DFT results

Compound, Space group, Case, Theory, Remark, Isotropic ³¹P hyperfine coupling constant [MHz], ³¹P anisotropic hyperfine coupling constant b (A∥ = a + 2b) [MHz]
GaP, -, "(S_{P}–S_{P}) defect complex, charge +1, spin 1/2, about C2v symmetry, nucleus: P with 4 Ga at 2.35 to 2.36 Å, 9.75 Å from the atom with the most spin, mean of 2 alike", PBEsol on HSE06 geometries, "this charge is never the stable one; rough, as it's sensitive to the k-mesh; the isotropic part lacks core polarization; in a test radical the isotropic part was over 25% off the all-electron value", 49.1, 1.07
zinc-blende InP, F-43m, "P on In's site next to Si on In's site, charge +2, spin 1/2, about Cs symmetry, nucleus: P with 3 P at 2.24 to 2.25 Å, part of the defect, 2.8 Å from the atom with the most spin", PBEsol on HSE06 geometries, the isotropic part lacks core polarization; in a test radical the isotropic part was over 25% off the all-electron value, 1456, 53.6
zircon-type ZrSiO4, -, "(P_{Si}–P_{Si}) defect complex, charge +1, spin 1/2, about Cs symmetry, nucleus: P with 4 O at 1.53 to 1.55 Å, part of the defect, 3.02 Å from the atom with the most spin", DD-PBE0 on HSE06 geometries, this charge is never the stable one; the isotropic part lacks core polarization, 0.43, 0.85
sinoite (Si2N2O), -, "(P_{Si}–P_{Si}) defect complex, charge -1, spin 1/2, about C1 symmetry, nucleus: P with 1 O at 1.62 Å and 1 N at 1.73 Å, part of the defect and with the most spin", HSE, this charge is never the stable one; the isotropic part lacks core polarization, 217, 295